{"formula": "I41/a HfGeO4(001) on P63mc CdS(11-20)", "xc": "r²SCAN+rVV10", "separation work [J m⁻²]": 0.603, "minimum interfacial distance [angstrom]": 2.30, "interface dipole Δ [eV]": 0.249}
{"formula": "bismuth trifluoride (010) [Pnma] with a molybdenum monoboride (001) [I41/amd] overlayer", "xc": "r²SCAN+rVV10", "remark": "this method failed a lab check: work of separation", "separation work [J m⁻²]": 1.00}
{"formula": "I41/amd TiO2(112) on Pbam Bi2Al4O9(010)", "xc": "r²SCAN+rVV10", "separation work [J m⁻²]": 0.213, "minimum interfacial distance [angstrom]": 2.08, "interface dipole Δ [eV]": 0.935}
{"formula": "rubidium azide (100) [I4/mcm] with a gallium antimonide (110) [F-43m] overlayer, coincidence cell 2", "xc": "r²SCAN+rVV10", "separation work [J m⁻²]": 0.342, "minimum interfacial distance [angstrom]": 2.14, "interface dipole Δ [eV]": 1.97}
{"formula": "neodymium gallate (100) [Pnma] with a copper(I) chloride (110) [F-43m] overlayer", "xc": "r²SCAN+rVV10", "separation work [J m⁻²]": 1.12, "minimum interfacial distance [angstrom]": 1.84, "interface dipole Δ [eV]": 0.243}
{"formula": "P-3m1 CaO2H2(0001) on Fm-3m SrF2(111)", "xc": "r²SCAN+rVV10", "separation work [J m⁻²]": 0.412, "minimum interfacial distance [angstrom]": 1.69, "interface dipole Δ [eV]": -1.14}
{"formula": "cadmium germanium arsenide (100) [I-42d] with a calcium sulfide (100) [Fm-3m] overlayer", "xc": "r²SCAN+rVV10", "separation work [J m⁻²]": 0.639, "minimum interfacial distance [angstrom]": 2.44, "interface dipole Δ [eV]": -0.931}
{"formula": "molybdenum (110)/WC-terminated ditungsten carbide (110) (ζ-Fe2N type) interface", "xc": "r²SCAN+rVV10", "ideal work of separation (W_sep) [J m⁻²]": 5.21, "metal–substrate work of adhesion Wa (not exceeding 2σ_metal) [J m⁻²]": 5.21, "contact angle θ [°]": 57.0, "interface spacing [angstrom]": 1.55}
{"formula": "calcium scandate (001) [Pnma] with a barium trisulfide (001) [P-421m] overlayer", "xc": "r²SCAN+rVV10", "separation work [J m⁻²]": 0.690, "minimum interfacial distance [angstrom]": 2.59, "interface dipole Δ [eV]": 1.12}
{"formula": "gallium arsenide (110) [F-43m] with a sodium fluoride (100) [Fm-3m] overlayer", "xc": "r²SCAN+rVV10", "separation work [J m⁻²]": 0.230, "minimum interfacial distance [angstrom]": 2.03, "interface dipole Δ [eV]": -1.80}
{"formula": "NbRu (101) [P4/mmm] with a platinum (111) [Fm-3m] overlayer", "xc": "r²SCAN+rVV10", "separation work [J m⁻²]": 5.26, "minimum interfacial distance [angstrom]": 2.55, "work function of the film minus that of the substrate [eV]": 1.30}
{"formula": "Fm-3m Pt(111) on R-3 ZnTiO3(10-14)", "xc": "r²SCAN+rVV10", "remark": "this method failed a lab check: work of separation", "separation work [J m⁻²]": 1.28}